We ran DFT-PBEsol on PbMgSnHgTe4 (P2/m) (remark: doubtful: the cell and its end members may not have kept one structure) and found that its energy of mixing from PbSn2HgTe4 and PbMg2HgTe4 in the P2/m structure is 13.81 meV/atom.